Simulation summary

Q: What does r²SCAN give for Y2SiTe(10-14) surface (space group R-3m, #166)?
A: The r2SCAN energy change on adsorption of CH4 without dissociation is -0.18 eV.

Q: What does r²SCAN give for Hf2Al3(101) surface (space group Fdd2, #43)?
A: The r2SCAN energy change on adsorption of CH4 without dissociation is -0.29 eV.

Q: What does r²SCAN give for Mg9Sn5(10-12) surface (space group P63/m, #176)?
A: The r2SCAN energy change on adsorption of CH4 without dissociation is -0.09 eV.

Task: estimate the r²SCAN result for the (0001) surface of PrAgAl2 (space group R-3m).
Answer: r2SCAN energy change on adsorption of CH4 without dissociation -0.24 eV

Q: What does r²SCAN give for Ga2SnTe(110) surface (space group I-42d, #122)?
A: The r2SCAN energy change on adsorption of CH4 without dissociation is -0.08 eV.

Q: What does r²SCAN give for the (010) surface of ScGe (space group Cmcm)?
A: The r2SCAN energy change on adsorption of CH4 without dissociation is -0.17 eV.

Task: estimate the r²SCAN result for the (110) surface of Nd3Au3Bi4 (space group I-43d).
Answer: r2SCAN energy change on adsorption of CH4 without dissociation -0.28 eV

Task: estimate the r²SCAN result for the (100) surface of Y5Pd2Te2 (space group Cmce).
Answer: r2SCAN energy change on adsorption of CH4 without dissociation -0.12 eV

Task: estimate the r²SCAN result for the (11-20) surface of GaAlSb2 (space group R3m).
Answer: r2SCAN energy change on adsorption of CH4 without dissociation -0.08 eV

Task: estimate the r²SCAN result for Hf6Pt7Al16(111) surface (space group Fm-3m, #225).
Answer: r2SCAN energy change on adsorption of CH4 without dissociation -0.22 eV

Q: What does r²SCAN give for Sm3Pd7Ga4(010) surface (space group Immm, #71)?
A: The r2SCAN energy change on adsorption of CH4 without dissociation is -0.21 eV.

Task: estimate the r²SCAN result for the (211) surface of Nb3Ga2 (space group P4/mbm).
Answer: r2SCAN energy change on adsorption of CH4 without dissociation -0.29 eV

Q: What does r²SCAN give for MgAuZn2(112) surface (space group I4/mmm, #139)?
A: The r2SCAN energy change on adsorption of CH4 without dissociation is -0.07 eV.

Q: What does r²SCAN give for B27 YCu(102) surface?
A: The r2SCAN energy change on adsorption of CH4 without dissociation is -0.20 eV.

Q: What does r²SCAN give for the (0001) surface of Ce7O12 (space group R-3)?
A: The r2SCAN energy change on adsorption of CH4 without dissociation is -0.19 eV.

Task: estimate the r²SCAN result for ErAgTe2(110) surface (space group P-421m, #113).
Answer: r2SCAN energy change on adsorption of CH4 without dissociation -0.18 eV

Q: What does r²SCAN give for BaTaO3(100) surface (space group Pm-3m, #221)?
A: The r2SCAN energy change on adsorption of CH4 without dissociation is -0.14 eV.

Task: estimate the r²SCAN result for HfZr4N5(01-12) surface (space group R-3m, #166).
Answer: r2SCAN energy change on adsorption of CH4 without dissociation -0.19 eV

Q: What does r²SCAN give for Nb5Ga4(10-10) surface (space group P63/mcm, #193)?
A: The r2SCAN energy change on adsorption of CH4 without dissociation is -0.35 eV.

Q: What does r²SCAN give for the (001) surface of TmYPd (space group Pnma)?
A: The r2SCAN energy change on adsorption of CH4 without dissociation is -0.19 eV.

Task: estimate the r²SCAN result for the (10-12) surface of Zr2CoCuSn2 (space group P3m1).
Answer: r2SCAN energy change on adsorption of CH4 without dissociation -0.32 eV

Q: What does r²SCAN give for HfCuGe(210) surface (space group Pnma, #62)?
A: The r2SCAN energy change on adsorption of CH4 without dissociation is -0.32 eV.

Task: estimate the r²SCAN result for α′-Ga2S3(010) surface (space group Cc, #9).
Answer: r2SCAN energy change on adsorption of CH4 without dissociation -0.14 eV

Task: estimate the r²SCAN result for Sc5Ge3(10-10) surface (space group P63/mcm, #193).
Answer: r2SCAN energy change on adsorption of CH4 without dissociation -0.24 eV